DFT results

WC predicts that V5Mo in P-3m1 has a density of states within about 0.2 eV of the Fermi level of 1.458 states/eV per atom.

PBEsol predicts that CaFe2Si2 in I4/mmm (-3% uniaxial strain along [001]) has a density of states within about 0.2 eV of the Fermi level of 0.878 states/eV per atom, a largest spin moment on one atom of 0.000 μB, an energy relative to the unstrained cell of 2.211 meV/atom and a uniaxial stress, positive in tension of -0.751 GPa.

r2SCAN predicts that Zr<sub>3</sub>AlN in Cmcm ((010) biaxial strain, ε = -0.8%) has a density of states within about 0.2 eV of the Fermi level of 0.539 states/eV per atom, an energy relative to the unstrained cell of 2.090 meV/atom and a mean in-plane stress, positive in tension of -2.304 GPa.

WC predicts that B1 CdTe has a density of states within about 0.2 eV of the Fermi level of 0.493 states/eV per atom and a mean Fermi velocity of 5.625 10⁵ m/s.

TASK gives ReW<sub>2</sub>S<sub>2</sub>Se<sub>4</sub> in P3m1 a density of states within about 0.2 eV of the Fermi level of 0.209 states/eV per atom.

BEEF-vdW predicts that CuSnSb<sub>2</sub> in I-42d (3 GPa) has a density of states within about 0.2 eV of the Fermi level of 0.529 states/eV per atom.

r2SCAN gives YZn<sub>2</sub>In in Cmcm (lattice fixed to that of YZn<sub>2</sub>Al) a density of states within about 0.2 eV of the Fermi level of 0.292 states/eV per atom.

PBEsol predicts that Mn<sub>2</sub>AlGa in P4/mmm (lattice fixed to that of Mn<sub>2</sub>CuGa) has a density of states within about 0.2 eV of the Fermi level of 0.530 states/eV per atom, a mean Fermi velocity of 4.524 10⁵ m/s, a spin polarisation near the Fermi level of -24.50 %, a largest spin moment on one atom of 2.319 μB, a magnetocrystalline anisotropy (positive for an easy axis) of 0.132 meV/atom and a magnetocrystalline anisotropy per volume (positive for an easy axis) of 1.705 MJ/m³.

WC predicts that CuSbAs<sub>2</sub> in I-42d ((001) biaxial strain, ε = +3%) has a density of states within about 0.2 eV of the Fermi level of 0.175 states/eV per atom.

r2SCAN+rVV10 predicts that Ca2LaInSi in I4mm (-1.5% biaxial strain in the (001) plane, other dimensions held) has a density of states within about 0.2 eV of the Fermi level of 0.922 states/eV per atom.

vdW-DF predicts that AgRu<sub>7</sub> in Fm-3m (lattice fixed to that of AgAl<sub>7</sub>) has a density of states within about 0.2 eV of the Fermi level of 1.948 states/eV per atom.

r2SCAN gives B19 MoPt a density of states within about 0.2 eV of the Fermi level of 0.660 states/eV per atom and a mean Fermi velocity of 3.987 10⁵ m/s.

PBEsol predicts that CaIrAlSn in Cmc2<sub>1</sub> (2 GPa) has a density of states within about 0.2 eV of the Fermi level of 0.461 states/eV per atom.

r2SCAN+D3(BJ)+SOC gives Sr4SiGe3 in Cm a density of states within about 0.2 eV of the Fermi level of 0.305 states/eV per atom.

PBEsol gives TiCo5 in Cm (+0.75% biaxial strain in the (010) plane) a density of states within about 0.2 eV of the Fermi level of 0.962 states/eV per atom, a spin polarisation near the Fermi level of -28.18 %, a largest spin moment on one atom of 1.292 μB, an energy relative to the unstrained cell of 1.191 meV/atom and a mean in-plane stress, positive in tension of 2.410 GPa.

PBEsol predicts that LiHf<sub>2</sub>Cl<sub>6</sub> in P-31m (2 GPa) has a density of states within about 0.2 eV of the Fermi level of 0.735 states/eV per atom.

vdW-DF predicts that HfNb<sub>2</sub>WC<sub>3</sub> in R3m (3 GPa) has a density of states within about 0.2 eV of the Fermi level of 0.435 states/eV per atom.

HSE06 gives TiNb<sub>5</sub>B<sub>3</sub> in R3 a density of states within about 0.2 eV of the Fermi level of 0.474 states/eV per atom.

PBEsol gives NbMoCr<sub>2</sub>N<sub>2</sub> in P4mm ((001) biaxial strain, ε = -0.5%) a density of states within about 0.2 eV of the Fermi level of 0.406 states/eV per atom, an energy relative to the unstrained cell of 1.446 meV/atom and a mean in-plane stress, positive in tension of -4.011 GPa.

WC gives ScCr<sub>4</sub>C<sub>4</sub> in I4/m (4 GPa) a density of states within about 0.2 eV of the Fermi level of 0.764 states/eV per atom.

r2SCAN predicts that Mo2Co5Rh in Amm2 has a density of states within about 0.2 eV of the Fermi level of 0.665 states/eV per atom, a spin polarisation near the Fermi level of 21.01 % and a largest spin moment on one atom of 0.952 μB.

r2SCAN gives Ru<sub>3</sub>Pt<sub>2</sub>Ag in Cm ((001) biaxial strain, ε = -0.5%) a density of states within about 0.2 eV of the Fermi level of 1.063 states/eV per atom, an energy relative to the unstrained cell of 1.156 meV/atom and a mean in-plane stress, positive in tension of -2.535 GPa.

PBEsol+SOC gives ScFeC<sub>2</sub> in Amm2 (lattice fixed to that of ErFeC<sub>2</sub>) a density of states within about 0.2 eV of the Fermi level of 0.613 states/eV per atom, a largest spin moment on one atom of 0.730 μB and a largest orbital moment on one atom, in size of 0.020 μB.

PBEsol predicts that Pd<sub>3</sub>Si<sub>4</sub> in R-3m has a density of states within about 0.2 eV of the Fermi level of 0.327 states/eV per atom.